DFT results

Compound & Functional & Remark & Result \\
\hline
reaction NH$_{3}$* + F* → NH$_{2}$* + HF* on the Rh(111) surface & harmonic transition-state theory on RPBE//rev-vdW-DF2 & a lower minimum lies just before the saddle & base-10 logarithm of the per-site forward rate constant in s⁻¹ at 200 °C and unit coverages 6.3; base-10 logarithm of the per-site forward rate constant in s⁻¹ at 300 °C and unit coverages 7.3; base-10 logarithm of the per-site forward rate constant in s⁻¹ at 400 °C and unit coverages 8.0 \\
*SiBr$_{2}$Cl$_{2}$ → *SiBrCl$_{2}$ + *Br on NbSi$_{2}$(10$\bar{1}$2) (Si-terminated) & harmonic transition-state theory on RPBE//rev-vdW-DF2 & the reactant is unbound in this method, so this means little & log10(k$_{1}$/s⁻¹), forward step, T = 200 °C 6.4; log10(k$_{1}$/s⁻¹), forward step, T = 300 °C 7.5; log10(k$_{1}$/s⁻¹), forward step, T = 400 °C 8.3 \\
reaction NiCp(NO)* + H* → Ni(NO)* + CpH* on Ni/Si-terminated NiSi(111) & harmonic transition-state theory on RPBE//rev-vdW-DF2 & the path may rise further; a lower path, on which other bonds change too, may exist; only an estimate, as no saddle converged; further bonds break past the saddle & base-10 logarithm of the per-site forward rate constant in s⁻¹ at 200 °C and unit coverages -5.4; base-10 logarithm of the per-site forward rate constant in s⁻¹ at 300 °C and unit coverages -2.2; base-10 logarithm of the per-site forward rate constant in s⁻¹ at 400 °C and unit coverages 0.2; common logarithm of the rate constant of the back reaction in s⁻¹ per site, at 300 °C and unit coverages -2.8 \\
reaction Si2* → 2 Si* on Si-terminated IrSi(011) (axes b < a < c) & harmonic transition-state theory on r2SCAN+rVV10//rev-vdW-DF2 & the same calculation in rev-vdW-DF2 missed its lab check on barriers & log10(k$_{1}$/s⁻¹), forward step, T = 200 °C 10.0; log10(k$_{1}$/s⁻¹), forward step, T = 300 °C 10.5; log10(k$_{1}$/s⁻¹), forward step, T = 400 °C 10.8; common logarithm of the rate constant of the back reaction in s⁻¹ per site, at 300 °C and unit coverages 8.3 \\
the reaction Si(CH3)3(N(CH3)2)* → Si(CH3)2(N(CH3)2)* + CH3* on W(110) & harmonic transition-state theory on rev-vdW-DF2 & this method missed its lab check on barriers & log10(k$_{1}$/s⁻¹), forward step, T = 200 °C 5.9; log10(k$_{1}$/s⁻¹), forward step, T = 300 °C 6.8; log10(k$_{1}$/s⁻¹), forward step, T = 400 °C 7.5; common logarithm of the rate constant of the back reaction in s⁻¹ per site, at 300 °C and unit coverages -6.0; log10 of the reaction probability per gas-surface collision at 300 °C -2.2 \\
the reaction CH3CCCCH3* → CH3CCCCH2* + H* on Mo(110) & harmonic transition-state theory on RPBE//rev-vdW-DF2 & - & log10(k$_{1}$/s⁻¹), forward step, T = 200 °C 6.9; log10(k$_{1}$/s⁻¹), forward step, T = 300 °C 8.0; log10(k$_{1}$/s⁻¹), forward step, T = 400 °C 8.7; common logarithm of the rate constant of the back reaction in s⁻¹ per site, at 300 °C and unit coverages 6.9 \\
reaction SiHBr2* → SiBr2* + H* on Si-terminated ZrSi2(021) (axes c < a < b) & harmonic transition-state theory on optB88-vdW//rev-vdW-DF2 & the same calculation in rev-vdW-DF2 missed its lab check on barriers & log10(k$_{1}$/s⁻¹), forward step, T = 200 °C 9.3; log10(k$_{1}$/s⁻¹), forward step, T = 300 °C 10.0; log10(k$_{1}$/s⁻¹), forward step, T = 400 °C 10.5; common logarithm of the rate constant of the back reaction in s⁻¹ per site, at 300 °C and unit coverages 6.5 \\
the reaction CH2N* → CH2* + N* on Ru(10-11) & harmonic transition-state theory on r2SCAN+rVV10//rev-vdW-DF2 & the same calculation in rev-vdW-DF2 missed its lab check on barriers & log10(k$_{1}$/s⁻¹), forward step, T = 200 °C 1.6; log10(k$_{1}$/s⁻¹), forward step, T = 300 °C 3.7; log10(k$_{1}$/s⁻¹), forward step, T = 400 °C 5.1; common logarithm of the rate constant of the back reaction in s⁻¹ per site, at 300 °C and unit coverages -3.3 \\
cleavage of chlorine from surface-bound RuCl₂(CO)₂, with RuCl(CO)₂ and Cl both staying adsorbed, on RuAl(100) terminated by aluminum & harmonic transition-state theory on RPBE//rev-vdW-DF2 & the barrier may be too low, as DFT didn't follow the whole path & log10(k$_{1}$/s⁻¹), forward step, T = 200 °C 13.0; log10(k$_{1}$/s⁻¹), forward step, T = 300 °C 13.1; log10(k$_{1}$/s⁻¹), forward step, T = 400 °C 13.1; common logarithm of the rate constant of the back reaction in s⁻¹ per site, at 300 °C and unit coverages 1.5 \\
the reaction MoOBr4* → MoBr4* + O* on Si-terminated hexagonal MoSi2(10-11) & harmonic transition-state theory on RPBE//rev-vdW-DF2 & the surface itself rearranges; only an estimate, as no saddle converged; further bonds break past the saddle & log10(k$_{1}$/s⁻¹), forward step, T = 200 °C 9.1; log10(k$_{1}$/s⁻¹), forward step, T = 300 °C 9.8; log10(k$_{1}$/s⁻¹), forward step, T = 400 °C 10.3; common logarithm of the rate constant of the back reaction in s⁻¹ per site, at 300 °C and unit coverages 4.3 \\
SiH$_{3}$OC(CH$_{3}$)(CHC(CH$_{3}$)(O))(ads) → SiH$_{2}$OC(CH$_{3}$)(CHC(CH$_{3}$)(O))(ads) + H(ads) on NiSi$_{2}$(111) (Si-terminated) & harmonic transition-state theory on r2SCAN+rVV10//rev-vdW-DF2 & the same calculation in rev-vdW-DF2 missed its lab check on barriers; a lower, chelated state may have been missed & log10(k$_{1}$/s⁻¹), forward step, T = 200 °C 4.8; log10(k$_{1}$/s⁻¹), forward step, T = 300 °C 6.1; log10(k$_{1}$/s⁻¹), forward step, T = 400 °C 7.0 \\
splitting of surface-bound Ta(HF)(NH)F$_{2}$ into surface-bound Ta(NH)F$_{2}$ and HF on the nitrogen-terminated (10$\bar{1}$1) face of the epsilon phase of TaN & harmonic transition-state theory on optB88-vdW//rev-vdW-DF2 & the same calculation in rev-vdW-DF2 missed its lab check on barriers; freeing the products takes more than this barrier; a reactant or product has no intact minimum & log10(k$_{1}$/s⁻¹), forward step, T = 200 °C 10.4; log10(k$_{1}$/s⁻¹), forward step, T = 300 °C 10.7; log10(k$_{1}$/s⁻¹), forward step, T = 400 °C 11.0 \\